[hybrid DFT (HSE06)] Cu4Al, (110) film, about 12 Å thick ({210} on the underlying cubic axes): calculated band-gap energy = 0.00 eV
[AM05] Sc₆In₂N in Fm3̄m, #225, point defect Hᵢ×, 36-atom cell, chemical potentials of the pure elements (remark: doubtful: it includes the strain energy of another functional's geometry): ΔEf = -0.71 eV